Simulation summary

gaseous Nb(SiMe3)F4⁺, doublet, rearranged, cation of: tetrafluoro(trimethylsilyl)niobium / ωB97X-D3(BJ) / niobium–silicon distance: 3.614 angstrom / smallest Nb–F separation: 1.821 angstrom